{"formula": "hexagonal silicon carbide (SiC)", "sg": "P6_3mc", "case": "Ni_Si at the Si core of the basal-plane 90° Shockley partial dislocation, 4H polytype, Burgers vector 1/3⟨1-100⟩, line along ⟨11-20⟩, glide plane (0001), core structure: glide set, with the single-period reconstruction, one defect per 12.3 Å of line", "xc": "DFT (r2SCAN)", "remark": "this method missed its lab check in Si", "dislocation binding energy of the defect with charge -1, positive if attractive [eV]": 2.16, "dislocation binding energy of the defect with charge +1, positive if attractive [eV]": 3.13, "dislocation binding energy of the defect with charge 0, positive if attractive [eV]": 2.63}